Compound	System	Method	Remark	Stable charge across the gap of Si [e]
interstitial O atom near the interface of a Si$_4$O$_5$N$_2$ layer on Si(001)	0.1 Å from interface 1 in a-Si$_4$O$_5$N$_2$, bonded to 2 Si for q = 0 and to 2 Si for q = -2	DFT-r2SCAN	one site in one model; shallow levels aren't counted	0.00
regular Si atom (as a self-trapping site) near the interface of SiO2 on Si(001) (model 3)	4.1 Å from interface 2 in a-SiO$_2$, coordinated by 4 O	TASK	one site in one model; shallow levels aren't counted	0.00
N_Si–H complex near the Si(001)/Si$_3$N$_4$ interface	d$_{int}$ = 4.3 Å (in Si, from interface #1)	DFT-r2SCAN	one site in one model; shallow levels aren't counted; the passivant doesn't stay bonded at the defect	0.00
O interstitial near the interfaces of a ZrO$_2$/SiO$_2$/Si(001) gate stack	4.7 Å into the amorphous ZrO2 from interface 3, the second interface of SiO2 with ZrO2, bonded to 1 Si + 2 Zr at charge -2	DFT-r2SCAN	one site in one model; shallow levels aren't counted; includes a wider rearrangement of the stack; the defect moves or rebonds away from this site	-2